Calculated properties

formula; system; method; nearest surface Ir distance from adsorbate N [Å]; length of the longest C-C bond within the adsorbed species [Å]; C–N bond length in the adsorbate [Å]
(CH3)3CNH2 adsorbed on Ir(111) precovered with 2.5 Me-amd per nm²; 1.61 nm² cell, Me-amd: N,N'-dimethylacetamidinate; rev-vdW-DF2; 2.18; 1.54; 1.50